We ran DFT (r2SCAN) on an In atom (neighbours O at 2.05, 2.07, 2.13, 2.15 and 2.20 Å; nearest metal Zn at 3.03 Å; 4.75 Å from the defect) at an O vacancy (charge +1; the missing O was bonded to 2 In and 2 Zn; nearest metals In at 2.1 Å, Zn at 2.4 Å, In at 2.4 Å, Zn at 2.8 Å and Zn at 3.8 Å) in a-InGaZnO4 (remark: a learned potential made the glass; it may ionize in a larger cell; this form is never the stable one in HSE06) and found that its l = 0 component of the spin population in the atom's PAW augmentation sphere is 0.006 electrons, its α minus β p-electron population in the atom's PAW sphere is 0.001 electrons and its spin-up minus spin-down d occupation in the atom's PAW sphere is 0.000 electrons.